According to r²SCAN+rVV10, Ba3Pd2Te (Cmmm) has a total magnetic moment per atom of 0.00 μB/atom.
At the r²SCAN+rVV10 level, beta-BBO shows a total magnetic moment per atom of 0.00 μB/atom.
At the r²SCAN+rVV10 level, InAlSi2Se6 (I4/mcm) shows a total magnetic moment per atom of 0.00 μB/atom.
According to hybrid DFT (HSE06), Cu2SiSe3 (P3_1) has a total magnetic moment per atom of 0.00 μB/atom.
At the DFT (r2SCAN) level, GaAsSe (P3m1) shows a total magnetic moment per atom of 0.00 μB/atom.
According to r²SCAN+rVV10, MgMoTeO6 (P21212) has a total magnetic moment per atom of 0.00 μB/atom.
According to DFT (r2SCAN), Y3CuSiS7 (P6_3) has a total magnetic moment per atom of 0.00 μB/atom.
According to DFT (r2SCAN), Ga3Ti8N6 (P-6m2) has a total magnetic moment per atom of 0.00 μB/atom.
At the DFT (r2SCAN) level, KBC7 (Pmmm) shows a total magnetic moment per atom of 0.00 μB/atom.
According to DFT (r2SCAN), Hf5SnSb3 (P6_3/mcm) has a total magnetic moment per atom of 0.00 μB/atom.
At the r²SCAN+rVV10 level, CdIn2Se4 (P-42m) shows a total magnetic moment per atom of 0.00 μB/atom.
At the r²SCANh level, PdTi7Si16O48 (P1) shows a total magnetic moment per atom of 0.00 μB/atom.
At the DFT (r2SCAN) level, Cs3YIr2Te6 (C2/m) shows a total magnetic moment per atom of 0.00 μB/atom.
At the DFT (r2SCAN) level, CaIrAl2 (Cmcm) shows a total magnetic moment per atom of 0.00 μB/atom.
At the DFT (r2SCAN) level, Sr12Ga4Al10O32Te (I-4) shows a total magnetic moment per atom of 0.00 μB/atom.
At the r²SCAN+rVV10 level, Ra2Ba2O(O2)3 (Pmma) shows a total magnetic moment per atom of 0.00 μB/atom.
At the DFT (r2SCAN) level, Cu9Al (Amm2) shows a total magnetic moment per atom of 0.00 μB/atom.
According to DFT (r2SCAN), LaPrNi8Ru2 (Pmm2) (remark: 4f moments left out) has a total magnetic moment per atom of 0.57 μB/atom.
At the DFT-PBEsol level, Zr36Au17C18P (P-6m2) shows a total magnetic moment per atom of 0.00 μB/atom.
At the r²SCAN+rVV10 level, Ba2PdGeO6 (Fm-3m) shows a total magnetic moment per atom of 0.00 μB/atom.
According to DFT (r2SCAN), InAl2Sb3 (Cmc2_1) has a total magnetic moment per atom of 0.00 μB/atom.
At the r²SCAN+U level, Ti2WO6 (P-31m) shows a total magnetic moment per atom of 0.22 μB/atom.
According to DFT (r2SCAN), NiPd (Fd-3m) has a total magnetic moment per atom of 0.51 μB/atom.
At the DFT (r2SCAN) level, Sr5La2Pd17 (P-3m1) shows a total magnetic moment per atom of 0.00 μB/atom.